DFT results

Within r²SCAN on HSE06 geometries, the Ti_Zr-C_O associate in monoclinic zirconia (space group P21/c) (charge +1, spin 1/2, on the O site with 3 Zr at a mean 2.09 Å, about C1 symmetry, nucleus: Zr with 6 O at 2.04 to 2.28 Å and 1 C at 2.39 Å, 2.39 Å from the atom with the most spin) (remark: not checked against measurements; this charge is never the stable one; the sign means little, as η is near 1) is found to have a ⁹¹Zr nuclear quadrupole coupling constant (NQCC) of -25.4 MHz.
Within HSE06 hybrid DFT, Mn on Hf's site in HfZrO4 (space group Pc) (polar orthorhombic phase, Hf and Zr in alternate (001) planes, charge -2, spin 5/2, about C1 symmetry, nucleus: Zr with 7 O at 2.06 to 2.26 Å, 3.43 Å from the atom with the most spin) (remark: not checked against measurements) is found to have a ⁹¹Zr nuclear quadrupole coupling constant (NQCC) of -16.5 MHz and an EFG asymmetry parameter η of 0.40.